Computed values

Task: estimate the PBEsol result for Al4TeS3 (No. 221) (remark: doubtful: the cell and its end members may not have kept one structure).
Answer: E_mix (ref. AlTe and AlS, both Fm-3m) 94.79 meV/atom

Task: estimate the OFR2 result for a neutral As interstitial in In6P3As2Sb (Pm) (24-atom cell, from the pure elements) (remark: doubtful: it includes the strain energy of another functional's geometry).
Answer: defect formation enthalpy ΔH_f 2.00 eV

Task: estimate the LDA result for a neutral C interstitial defect in Al7Cu (No. 1) (32-atom cell).
Answer: N(E) within ~0.4 eV of E_F 0.359 states/eV per atom

Task: estimate the HSE12 result for TaTi(100) (No. 65) (9.3 Å film) (remark: doubtful: the cells may differ in a second way, such as a distortion that only some of them made, so their differences needn't come from the stated change).
Answer: work function φ 4.75 eV

Task: estimate the r2SCAN result for AlZnLa(110) (No. 12) (7.9 Å film).
Answer: average nearest-neighbor distance 2.714 Å, film thickness t from the outermost nuclear positions 6.447 Å and shortest interatomic distance 2.490 Å

Task: estimate the vdW-DF-cx result for Nb3N(001) (No. 62) (8.1 Å film).
Answer: N(E) within ~0.2 eV of E_F 0.808 states/eV per atom

Q: What does WC give for a (0001) film of NbAu4 (about 12 Å thick ({111} on the underlying cubic axes))?
A: The work function φ is 5.07 eV.

Task: estimate the PBEsol result for PtPd5Cr2 (No. 139) (remark: not the ground state).
Answer: net spin moment 0.64 μ_B/atom

Q: What does LDA give for Re substituting for Ge in LiNbO3-type ZnGeO3 (R3c) (1 in 8) (remark: doubtful: differences from other cells or methods may come from unequal k-meshes, smearings or other settings)?
A: The largest on-site spin moment is 2.003 μB.

Task: estimate the r2SCAN result for a neutral O interstitial in K2Ag2TiS4 (C222) (36-atom cell, from the pure elements).
Answer: defect formation enthalpy ΔH_f -0.72 eV

Task: estimate the r2SCAN+SOC result for a Ge-for-In substitution in In2BaSb (No. 99) (1 in 16).
Answer: N(E) within ~0.4 eV of E_F 0.304 states/eV per atom

Task: estimate the HSE06 result for a neutral vacant S site (site 3 of 3) in Y8S7 (No. 139) (30-atom cell).
Answer: theoretical occupied-unoccupied gap 0.000 eV

Q: What does r2SCAN0 give for Ba3SrCd4Sb4Br4 (Pm)?
A: The theoretical energy band gap is 1.61 eV.

Q: What does MACE-MPA-0 (machine-learned potential) give for a neutral C interstitial defect in Ti5Te8 (No. 12) (26-atom cell, Te-rich)?
A: The defect formation enthalpy ΔH_f is 1.80 eV.

Q: What does r2SCAN give for IrLi4O5(100) (No. 87) (9.9 Å film) (remark: doubtful: the cell's symmetry or starting geometry may have kept it from a lower structure)?
A: The work function φ is 5.37 eV.

Task: estimate the PET-OMAD-S (machine-learned potential) result for a neutral Ag vacancy (site 2 of 3) in Ag5Al (Pmmn) (24-atom cell, Al-rich).
Answer: defect formation enthalpy ΔH_f 0.83 eV